Relaxed structures from a DFT study of these cases, among others:
- a bilayer of PtSSe (Se-Pt-S from the bottom) on PtSSe (S-Pt-Se from the bottom) in AbC AbC stacking; sites lettered from the bottom, anions in capitals
- a bilayer of PtSSe (Se-Pt-S from the bottom) on PtSSe (S-Pt-Se from the bottom) in AbC BcA stacking; sites lettered from the bottom, anions in capitals
- a bilayer of PtSSe (Se-Pt-S from the bottom) on PtSSe (S-Pt-Se from the bottom) midway between AbC AbC and AbC BcA stacking; sites lettered from the bottom, anions in capitals
- a bilayer of PtSSe (Se-Pt-S from the bottom) on PtSSe (S-Pt-Se from the bottom) in AbC CaB stacking; sites lettered from the bottom, anions in capitals
- a bilayer of PtSSe (Se-Pt-S from the bottom) on PtSSe (S-Pt-Se from the bottom) sliding from AbC AbC to AbC BcA stacking; sites lettered from the bottom, anions in capitals
- a bilayer of PtSSe (Se-Pt-S from the bottom) on PtSSe (S-Pt-Se from the bottom) with its upper layer shifted 1/6 of the cell's long diagonal from AbC CaB stacking; sites lettered from the bottom, anions in capitals
- a bilayer of PtSSe (Se-Pt-S from the bottom) on PtSSe (S-Pt-Se from the bottom) with its upper layer shifted 5/12 of the cell's long diagonal from AbC CaB stacking; sites lettered from the bottom, anions in capitals
- a bilayer of PtSSe (Se-Pt-S from the bottom) on PtSSe (S-Pt-Se from the bottom) with its upper layer shifted 7/12 of the cell's long diagonal from AbC CaB stacking; sites lettered from the bottom, anions in capitals

They can include metastable forms, forms that only their symmetry keeps from distorting, and reference structures, such as a clean host or a free molecule. Many lattices were held, and may come from another functional.

A free-standing sheet (2 Pt, 2 S and 2 Se atoms), relaxed in r2SCAN+rVV10:
6
Lattice="3.1233 -1.8033 0 3.1233 1.8033 0 0 0 23" pbc="T T F"
S 0 0 6.998
Pt 2.082 0 8.224
Se 4.164 0 9.578
Se 4.164 0 13.422
Pt 0 0 14.776
S 2.082 0 16.002

A free-standing sheet (2 Pt, 2 S and 2 Se atoms), relaxed in r2SCAN+rVV10 with the layers' lateral shift held:
6
Lattice="3.1233 -1.8033 0 3.1233 1.8033 0 0 0 23" pbc="T T F"
S 0.001 0 7.136
Pt 2.084 0 8.363
Se 4.162 0 9.715
Se 5.208 0 13.285
Pt 1.039 0 14.637
S 3.123 0 15.864

A free-standing sheet (2 Pt, 2 S and 2 Se atoms), relaxed in r2SCAN+rVV10:
6
Lattice="3.1233 -1.8033 0 3.1233 1.8033 0 0 0 23" pbc="T T F"
S 0 0 7.383
Pt 2.082 0 8.614
Se 4.164 0 9.96
Se 0 0 13.04
Pt 2.082 0 14.386
S 4.164 0 15.617

A free-standing sheet (2 Pt, 2 S and 2 Se atoms), relaxed in r2SCAN+rVV10 with the layers' lateral shift held:
6
Lattice="3.1233 -1.8033 0 3.1233 1.8033 0 0 0 23" pbc="T T F"
S 0 0 7.327
Pt 2.081 0 8.557
Se 4.166 0 9.905
Se 0.519 0 13.095
Pt 2.604 0 14.443
S 4.685 0 15.673

A free-standing sheet (2 Pt, 2 S and 2 Se atoms), relaxed in r2SCAN+rVV10 with the layers' lateral shift held:
6
Lattice="3.1233 -1.8033 0 3.1233 1.8033 0 0 0 23" pbc="T T F"
S 0 0 7.282
Pt 2.081 0 8.51
Se 4.165 0 9.861
Se 1.04 0 13.139
Pt 3.124 0 14.49
S 5.206 0 15.718

A free-standing sheet (2 Pt, 2 S and 2 Se atoms), relaxed in r2SCAN+rVV10 with the layers' lateral shift held:
6
Lattice="3.1233 -1.8033 0 3.1233 1.8033 0 0 0 23" pbc="T T F"
S 0 0 7.292
Pt 2.082 0 8.52
Se 4.164 0 9.871
Se 1.562 0 13.129
Pt 3.644 0 14.48
S 5.726 0 15.708

A free-standing sheet (2 Pt, 2 S and 2 Se atoms), relaxed in r2SCAN+rVV10:
6
Lattice="3.1233 -1.8033 0 3.1233 1.8033 0 0 0 23" pbc="T T F"
S 0 0 7.315
Pt 2.082 0 8.543
Se 4.164 0 9.894
Se 2.082 0 13.106
Pt 4.164 0 14.457
S 0 0 15.685

A free-standing sheet (2 Pt, 2 S and 2 Se atoms), relaxed in r2SCAN+rVV10 with the layers' lateral shift held:
6
Lattice="3.1233 -1.8033 0 3.1233 1.8033 0 0 0 23" pbc="T T F"
S 6.246 0 7.136
Pt 2.081 0 8.363
Se 4.167 0 9.716
Se 3.121 0 13.284
Pt 5.207 0 14.637
S 1.042 0 15.864

A free-standing sheet (2 Pt, 2 S and 2 Se atoms), relaxed in rev-vdW-DF2:
6
Lattice="3.1418 -1.8139 0 3.1418 1.8139 0 0 0 23" pbc="T T F"
S 0 0 7.044
Pt 2.095 0 8.27
Se 4.189 0 9.631
Se 4.189 0 13.369
Pt 0 0 14.73
S 2.095 0 15.956

A free-standing sheet (2 Pt, 2 S and 2 Se atoms), relaxed in rev-vdW-DF2 with the layers' lateral shift held:
6
Lattice="3.1418 -1.8139 0 3.1418 1.8139 0 0 0 23" pbc="T T F"
S 0 0 7.186
Pt 2.097 0 8.413
Se 4.186 0 9.773
Se 5.239 0 13.227
Pt 1.045 0 14.587
S 3.141 0 15.814

A free-standing sheet (2 Pt, 2 S and 2 Se atoms), relaxed in rev-vdW-DF2:
6
Lattice="3.1418 -1.8139 0 3.1418 1.8139 0 0 0 23" pbc="T T F"
S 0 0 7.501
Pt 2.095 0 8.735
Se 4.189 0 10.086
Se 0 0 12.914
Pt 2.095 0 14.265
S 4.189 0 15.499

A free-standing sheet (2 Pt, 2 S and 2 Se atoms), relaxed in rev-vdW-DF2 with the layers' lateral shift held:
6
Lattice="3.1418 -1.8139 0 3.1418 1.8139 0 0 0 23" pbc="T T F"
S -0.001 0 7.411
Pt 2.092 0 8.643
Se 4.192 0 9.997
Se 0.521 0 13.003
Pt 2.621 0 14.357
S 4.713 0 15.589

A free-standing sheet (2 Pt, 2 S and 2 Se atoms), relaxed in rev-vdW-DF2 with the layers' lateral shift held:
6
Lattice="3.1418 -1.8139 0 3.1418 1.8139 0 0 0 23" pbc="T T F"
S 0 0 7.337
Pt 2.093 0 8.566
Se 4.191 0 9.924
Se 1.046 0 13.076
Pt 3.143 0 14.434
S 5.237 0 15.663

A free-standing sheet (2 Pt, 2 S and 2 Se atoms), relaxed in rev-vdW-DF2 with the layers' lateral shift held:
6
Lattice="3.1418 -1.8139 0 3.1418 1.8139 0 0 0 23" pbc="T T F"
S 0 0 7.335
Pt 2.094 0 8.564
Se 4.189 0 9.923
Se 1.571 0 13.077
Pt 3.666 0 14.436
S 5.76 0 15.665

A free-standing sheet (2 Pt, 2 S and 2 Se atoms), relaxed in rev-vdW-DF2:
6
Lattice="3.1418 -1.8139 0 3.1418 1.8139 0 0 0 23" pbc="T T F"
S 0 0 7.354
Pt 2.095 0 8.583
Se 4.189 0 9.943
Se 2.095 0 13.057
Pt 4.189 0 14.417
S 0 0 15.646

A free-standing sheet (2 Pt, 2 S and 2 Se atoms), relaxed in rev-vdW-DF2 with the layers' lateral shift held:
6
Lattice="3.1418 -1.8139 0 3.1418 1.8139 0 0 0 23" pbc="T T F"
S 0 0 7.179
Pt 2.093 0 8.406
Se 4.191 0 9.766
Se 3.14 0 13.234
Pt 5.238 0 14.594
S 1.048 0 15.821

A free-standing sheet (2 Pt, 2 S and 2 Se atoms), relaxed in optB86b-vdW:
6
Lattice="3.1393 -1.8125 0 3.1393 1.8125 0 0 0 23" pbc="T T F"
S 0 0 7.043
Pt 2.093 0 8.27
Se 4.186 0 9.633
Se 4.186 0 13.367
Pt 0 0 14.73
S 2.093 0 15.957

A free-standing sheet (2 Pt, 2 S and 2 Se atoms), relaxed in optB86b-vdW with the layers' lateral shift held:
6
Lattice="3.1393 -1.8125 0 3.1393 1.8125 0 0 0 23" pbc="T T F"
S 0.001 0 7.184
Pt 2.095 0 8.412
Se 4.183 0 9.773
Se 5.235 0 13.227
Pt 1.044 0 14.588
S 3.139 0 15.816

A free-standing sheet (2 Pt, 2 S and 2 Se atoms), relaxed in optB86b-vdW:
6
Lattice="3.1393 -1.8125 0 3.1393 1.8125 0 0 0 23" pbc="T T F"
S 0 0 7.491
Pt 2.093 0 8.726
Se 4.186 0 10.078
Se 0 0 12.922
Pt 2.093 0 14.274
S 4.186 0 15.509

A free-standing sheet (2 Pt, 2 S and 2 Se atoms), relaxed in optB86b-vdW with the layers' lateral shift held:
6
Lattice="3.1393 -1.8125 0 3.1393 1.8125 0 0 0 23" pbc="T T F"
S -0.001 0 7.404
Pt 2.091 0 8.637
Se 4.189 0 9.992
Se 0.52 0 13.008
Pt 2.618 0 14.363
S 4.71 0 15.596

A free-standing sheet (2 Pt, 2 S and 2 Se atoms), relaxed in optB86b-vdW with the layers' lateral shift held:
6
Lattice="3.1393 -1.8125 0 3.1393 1.8125 0 0 0 23" pbc="T T F"
S 0 0 7.333
Pt 2.091 0 8.564
Se 4.187 0 9.923
Se 1.045 0 13.077
Pt 3.141 0 14.436
S 5.232 0 15.667

A free-standing sheet (2 Pt, 2 S and 2 Se atoms), relaxed in optB86b-vdW with the layers' lateral shift held:
6
Lattice="3.1393 -1.8125 0 3.1393 1.8125 0 0 0 23" pbc="T T F"
S 0 0 7.332
Pt 2.093 0 8.562
Se 4.186 0 9.922
Se 1.569 0 13.078
Pt 3.663 0 14.438
S 5.755 0 15.668

A free-standing sheet (2 Pt, 2 S and 2 Se atoms), relaxed in optB86b-vdW:
6
Lattice="3.1393 -1.8125 0 3.1393 1.8125 0 0 0 23" pbc="T T F"
S 0 0 7.352
Pt 2.093 0 8.582
Se 4.186 0 9.943
Se 2.093 0 13.057
Pt 4.186 0 14.418
S 0 0 15.648

A free-standing sheet (2 Pt, 2 S and 2 Se atoms), relaxed in optB86b-vdW with the layers' lateral shift held:
6
Lattice="3.1393 -1.8125 0 3.1393 1.8125 0 0 0 23" pbc="T T F"
S -0.001 0 7.177
Pt 2.091 0 8.405
Se 4.188 0 9.767
Se 3.137 0 13.233
Pt 5.234 0 14.595
S 1.047 0 15.823

A free-standing sheet (2 Pt, 2 S and 2 Se atoms), relaxed in LDA:
6
Lattice="3.1145 -1.7982 0 3.1145 1.7982 0 0 0 23" pbc="T T F"
S 0 0 7.138
Pt 2.076 0 8.328
Se 4.153 0 9.657
Se 4.153 0 13.343
Pt 0 0 14.672
S 2.076 0 15.862

A free-standing sheet (2 Pt, 2 S and 2 Se atoms), relaxed in LDA with the layers' lateral shift held:
6
Lattice="3.1145 -1.7982 0 3.1145 1.7982 0 0 0 23" pbc="T T F"
S 0 0 7.292
Pt 2.079 0 8.483
Se 4.151 0 9.811
Se 5.193 0 13.189
Pt 1.036 0 14.517
S 3.115 0 15.708

A free-standing sheet (2 Pt, 2 S and 2 Se atoms), relaxed in LDA:
6
Lattice="3.1145 -1.7982 0 3.1145 1.7982 0 0 0 23" pbc="T T F"
S 0 0 7.719
Pt 2.076 0 8.923
Se 4.153 0 10.238
Se 0 0 12.762
Pt 2.076 0 14.077
S 4.153 0 15.281

A free-standing sheet (2 Pt, 2 S and 2 Se atoms), relaxed in LDA with the layers' lateral shift held:
6
Lattice="3.1145 -1.7982 0 3.1145 1.7982 0 0 0 23" pbc="T T F"
S -0.001 0 7.581
Pt 2.073 0 8.78
Se 4.157 0 10.101
Se 0.515 0 12.899
Pt 2.599 0 14.22
S 4.672 0 15.419

A free-standing sheet (2 Pt, 2 S and 2 Se atoms), relaxed in LDA with the layers' lateral shift held:
6
Lattice="3.1145 -1.7982 0 3.1145 1.7982 0 0 0 23" pbc="T T F"
S 0 0 7.47
Pt 2.075 0 8.664
Se 4.155 0 9.99
Se 1.036 0 13.01
Pt 3.116 0 14.336
S 5.191 0 15.53

A free-standing sheet (2 Pt, 2 S and 2 Se atoms), relaxed in LDA with the layers' lateral shift held:
6
Lattice="3.1145 -1.7982 0 3.1145 1.7982 0 0 0 23" pbc="T T F"
S 0 0 7.457
Pt 2.076 0 8.651
Se 4.153 0 9.979
Se 1.557 0 13.021
Pt 3.634 0 14.349
S 5.71 0 15.543

A free-standing sheet (2 Pt, 2 S and 2 Se atoms), relaxed in LDA:
6
Lattice="3.1145 -1.7982 0 3.1145 1.7982 0 0 0 23" pbc="T T F"
S 0 0 7.475
Pt 2.076 0 8.668
Se 4.153 0 9.996
Se 2.076 0 13.004
Pt 4.153 0 14.332
S 0 0 15.525

A free-standing sheet (2 Pt, 2 S and 2 Se atoms), relaxed in LDA with the layers' lateral shift held:
6
Lattice="3.1145 -1.7982 0 3.1145 1.7982 0 0 0 23" pbc="T T F"
S 0 0 7.285
Pt 2.075 0 8.476
Se 4.154 0 9.804
Se 3.113 0 13.196
Pt 5.192 0 14.524
S 1.038 0 15.715

A free-standing sheet (2 Pt, 2 S and 2 Se atoms), relaxed in r2SCAN+rVV10 with the layers' lateral shift held:
6
Lattice="3.1233 -1.8033 0 3.1233 1.8033 0 0 0 23" pbc="T T F"
S 3.123 1.802 7.216
Pt 2.082 -0.002 8.444
Se 4.165 0.003 9.795
Se 1.04 0.448 13.205
Pt 3.124 0.453 14.556
S 5.205 0.452 15.784
